Simulation summary

hydroxylated monoclinic HfO2(-111), with 2.3 terminal OH and 2.3 bridging OH per nm², reaction O-H* + SnBr4 → O-SnBr3* + HBr (first ligand exchange), 1.31 nm² cell | r2SCAN+rVV10 (remark: this method missed its lab check on barriers; a lower path may exist) | activation barrier (from an intermediate): 1.16 eV | transition-state energy (relative to the separated reactants): -0.76 eV | reverse barrier (from an intermediate): 1.29 eV | overall barrier (largest rise from any state to a later one, desorption included): 1.53 eV
cyclo[C(C(CH)(CH₃))CHCHC(CH₃)(O)CHCH](ads) + O(ads) → cyclo[C(C(CH)(CH₃))CCHC(CH₃)(O)CHCH](ads) + OH(ads) on Ru(101̄1) | RPBE//rev-vdW-DF2 (remark: not checked against measurements) | reaction energy (each species adsorbed separately): 0.21 eV
InAl₃As₄ (space group P4̄3m, no. 215), Pd at the Al position (Pd_Al), alloy with an ordered atomic arrangement | DFT-r2SCAN | distance from the Pd atom to its nearest neighbour, As (charge +1): 2.45 Å | displacement of the Pd atom from the lattice site (charge +1): 0.08 Å | distance from the Pd atom to its nearest neighbour, As (charge 0): 2.45 Å | displacement of the Pd atom from the lattice site (charge 0): 0.15 Å | distance from the Pd atom to its nearest neighbour, As (charge -2): 2.47 Å | displacement of the Pd atom from the lattice site (charge -2): 0.05 Å
monoclinic gallium(III) oxide, Ca-Al pair (Ca_Ga–Al_Ga), charge 0, spin 1/2, on the Ga site with 6 O at a mean 2.00 Å and the Ga site with 6 O at a mean 2.00 Å, about C1 symmetry, nucleus: Ga with 4 O at 1.81 to 1.92 Å, 1.92 Å from the atom with the most spin | DFT-HSE06 (remark: the isotropic part lacks core polarization) | principal ⁶⁹Ga hyperfine value (smallest in size): -66.1 MHz | principal ⁶⁹Ga hyperfine value (middle in size): -70.5 MHz | principal ⁶⁹Ga hyperfine value (largest in size): -73.2 MHz
hydroxylated α-cristobalite SiO₂(101) surface with a single-silanol density of 4.9 OH/nm², etch step (*NH)3SiF + HF(g) + HF(g) → (*NH)2SiF2 + *NH2 + HF(g) (HF breaking the Si-N back bond, with a second HF as the proton's relay; NH in place of three of the site's O neighbours), 1.63 nm² surface cell | ωB97M-V//r2SCAN+rVV10 (remark: not checked against measurements; a better way to the gas may need less) | desorption energy of the gaseous product: 0.47 eV
second transition state in the aqueous oxidation of the Si-H bond of Si(SiH3)(OH)2-H (a cluster model of silicon) by H2O2 with HCl, 3 further explicit waters, etchant at 1 mol/L, its parts already together, multistep oxidation; at this point: H-O forms, Si-H breaks, O-O breaks and 2 H transfers | ωB97M-V/SMD//B3LYP-D4 | Si-H Wiberg bond order (bond to the leaving group): 0.63 | intrinsic atomic orbital charge on the central Si: 1.26 e | intrinsic atomic orbital charge on the leaving H: -0.20 e
aqueous Ti-O scission with H₂O₂ as the etching species (no O-O cleavage, Ti(OH)₂F-OTi(OH)₃ cluster for TiO₂), 3 additional explicit water molecules, 1 M etchant, pathway in which the metal first binds the incoming group | r2SCAN-D4/SMD//B3LYP-D4 (remark: this method missed its lab check; includes the metal's uptake of water; the metal may hold too few waters; forms with a further bridge, which can be much lower, were left out) | Gibbs energy of the third intermediate relative to the separated reactants (with the bond whole and a new group other than water on the metal, 25 °C): -56.3 kJ/mol | Gibbs energy of the fourth transition state relative to the separated reactants (Ti-O breaks, 25 °C): -26.9 kJ/mol | Gibbs energy of the product complex relative to the separated reactants (25 °C): -33.3 kJ/mol
amorphous In-Ga oxide (In:Ga = 1:5), O atom (bonded to 1 In and 2 Ga; 3.13 Å from the defect) at interstitial H (charge +1; as a hydroxyl; nearest metals Ga at 2.4 Å, Ga at 2.5 Å, Ga at 2.6 Å, Ga at 2.8 Å and Ga at 3.1 Å) | LAK on r2SCAN geometries (remark: such values missed their lab check; a learned potential made the glass; includes a lasting rearrangement of the glass) | quadrupole coupling C_Q of ¹⁷O: 6.11 MHz
the gas-phase abstraction Ir(Me-amd)(CO)2 + Cl → Ir(CH3NC(CH2)NCH3)(CO)2 + HCl, Me-amd: N,N'-dimethylacetamidinate | ωB97X-D3(BJ) | activation entropy at 298 K and 1 bar (from separated reactants, doublet path): -134.0 J/(mol K) | zero-point contribution to the activation enthalpy (from separated reactants, doublet path): -16.2 kJ/mol
GaP (F-43m) with Zn on 6.25% of the Ga sites (1.5×10²¹ cm⁻³), periodic array of neutral dopants, at the undoped r2SCAN lattice, no spin-orbit coupling | TASK on r2SCAN geometries (remark: not checked against measurements) | number of free holes per dopant: 1
N dangling bond (backed by three Ga) near the interface of Al₂O₃ on GaN(0001), 1.0 Å into the GaN from interface 2, the N face, (000-1), of GaN against Al2O3, total charge 0, reaction: N-H → bare N + H on a nearby anion | DFT-HSE06 (remark: one path at one site in one model; not checked against measurements) | forward barrier: 1.60 eV | reverse barrier: 0.09 eV | reaction energy (final less initial state): 1.51 eV
non-crystalline Ga-Zn oxide of metal composition Ga:Zn = 1:1, Zn atom (bonded to 4 O; to 5 O without the defect; 2.35 Å from the defect) at an O vacancy (charge 0; the missing O was bonded to 2 Ga and 2 Zn; nearest metals Ga at 1.2 Å, Ga at 1.6 Å, Zn at 2.4 Å, Zn at 2.4 Å and Zn at 3.4 Å) | DFT-r2SCAN (remark: not checked against measurements; a learned potential made the glass; with the core hole its sign may differ) | initial-state Zn 1s binding-energy shift (relative to its element's mean in the defect-free film): 0.09 eV | initial-state Zn 1s binding-energy shift (relative to the same atom without the defect): 0.31 eV